First-principles data

* H<sub>2</sub> on the GaN(0001) surface with 3/4 ML NH<sub>2</sub> and 1/4 ML NH<sub>3</sub> on the top Ga atoms, adsorbed as the whole molecule, 0.95 per square nanometre: r2SCAN+rVV10 (remark: the slab has an unscreened polarization field) shortest nonbonded distance from adsorbate H to surface N 2.79 Å, largest change in H-H bond length on adsorption 0.004 Å